Crystal & Case & Functional & Remark & Result \\
\hline
clean RuAl(110) surface & surface Ru atom (bonded to 6 Al and 4 Ru, and to Hf and I of the adsorbate; 0.1 Å above the adsorbate-free surface's top heavy atom; one of 2 alike) beside intact adsorbed HfI4, at a coverage of 1.00/nm² & r²SCAN ΔSCF on r²SCAN+rVV10 geometries & its lab check passed, but had no case like this; partly dissociated, with a bond stretched by over 18%; its calibration, in a metal, may not carry over & Ru 3d5/2 binding energy (referenced to the Fermi level, calibrated to one measured line) 279.02 eV \\
P21/c-phase Hf$_{0.5}$Zr$_{0.5}$O$_{2}$ with 6.25% of the cation sites taken by Ga and 3.12% of the anion sites taken by F & zero pressure, one Hf$_{15}$Zr$_{15}$Ga$_{2}$O$_{62}$F$_{2}$ SQS & HSE06 on r²SCAN+rVV10 geometries & not checked against measurements & shift of the highest occupied level from its position in the polar Pca2_1 phase, using anion alignment 0.04 eV; conduction band minimum relative to that of the polar Pca21 phase (aligned at the anions) -0.31 eV \\
H-covered GaP(001)-2×2 & reaction Al(CH3)3(g) + H* → Al(CH3)2* + CH4(g) (exchange with a surface group; the molecule's C atom bonds to the surface group's H atom, and the rest of the molecule stays on the surface) at a surface P atom, one hydrogen atom per dimer, 1.18 nm² surface cell & RPBE//r²SCAN+rVV10 & not checked against measurements & adsorption energy of the reactant before it reacts (negative values mean binding) -0.08 eV; net reaction energy including product desorption, from separated reactants to separated products -0.55 eV; energy of the adsorbed products relative to the separated reactants, before desorption -0.38 eV; energy of desorption of the gaseous product -0.17 eV \\
a-Al$_{2}$O$_{3}$ (7.2 OH/nm²) & Hf(NO3)4 adsorbed, supercell area 1.11 nm², p$_{gas}$ = 10 Pa & transition-state theory on r²SCAN+rVV10 & not checked against measurements; includes a surface proton's move; one patch of a glass that a learned potential made; the slab has a lower form & log₁₀ of the equilibrium fractional surface coverage of the undissociated molecule at 250 °C, reactions excluded 0.0 \\